tetragonal ZnPtSrAs2 (space group I-4m2, #119) / MS-B86bl / near-Fermi-level density of states (DOS, window half-width ≈ 0.2 eV) 0.400 states/eV per atom
tetragonal AuKSe (space group P4/nmm, #129) / MACE-MPA-0 (machine-learned potential) / lowest Γ-point phonon frequency excluding acoustic modes (imaginary reported as negative) -42.36 cm^-1